* Fe3As [Pm-3m], (111) surface, 4.1 Å film: r2SCAN+rVV10 (remark: doubtful) surface energy 1.74 J/m²
* Cu2InAlTe4 (100) [I-42m], d_slab = 6.1 Å: HSE06 ionization potential 5.20 eV